Computed values

Q: What does DFT (PBEsol) give for tetragonal USiS [P4/nmm] ((001) biaxial strain, ε = +1.6%)?
A: The DOS within ~0.2 eV of E_F is 1.601 states/eV per atom, the spin polarization P close to the Fermi level is 69.21 %, the highest spin magnetic moment among all atomic sites is 1.442 μ_B, the ΔE vs. the undeformed cell is 9.960 meV/atom and the direction-averaged in-plane stress σ_ip (positive for tension) is 5.156 GPa.

Q: What does MS-B86bl give for BeZn3Se4 [P-43m] (-1.5% uniaxial strain along [001])?
A: The computed electronic band gap is 2.2 eV.

Task: estimate the DFT (r2SCAN) result for rhombohedral scandium gallium magnesium oxide ScGaMgO₄ [R3m].
Answer: m_e* 0.44 m_e

Q: What does hybrid DFT (HSE06) give for orthorhombic CoAg₂GeSe₄ [Pmn2₁] (udud magnetic order)?
A: The highest spin magnetic moment among all atomic sites is 2.393 μ_B.

Q: What does r²SCAN+rVV10 give for Cu2Bi2ZrO4Se2 [I4/mmm]?
A: The m_e* is 0.22 m_e.

Task: estimate the DFT (LDA) result for Fe2Pt3Pd2 [C2/m] (spins up-up-down).
Answer: net spin moment 0.3 μB per atom

Task: estimate the DFT (LDA) result for NaLiZnO2 [P3m1].
Answer: directional harmonic mean hole mass ⟨1/m_h*⟩⁻¹ 0.970 m_e

Q: What does hybrid DFT (HSE06) give for cubic intermetallic BaYPt₄ [F4̄3m]?
A: The DOS within ~0.2 eV of E_F is 0.488 states/eV per atom.

Q: What does DFT (PBEsol) give for orthorhombic titanium antimonide Ti₂Sb [Pnma]?
A: The heat of formation is -0.5 eV per atom.

Q: What does hybrid DFT (HSE06) give for Cs2SnF2Br4 [C2/m]?
A: The average volume per atom is 35 Å³/atom.

Task: estimate the HLE17 result for monoclinic C₂H₄N₂O₂ [P2₁/c] (under 1.5 GPa) (remark: doubtful).
Answer: directional harmonic mean hole mass ⟨1/m_h*⟩⁻¹ 3.176 m_e

Task: estimate the DFT (r2SCAN) result for orthorhombic PbInZn₄Si₂As₈ [Amm2] (ε = +2% along [010], all other strain components zero).
Answer: mean nearest-neighbor separation 2.438 angstrom, shortest In–neighbor distance in the first coordination shell 2.646 angstrom and largest In–ligand distance in the first coordination shell 2.664 angstrom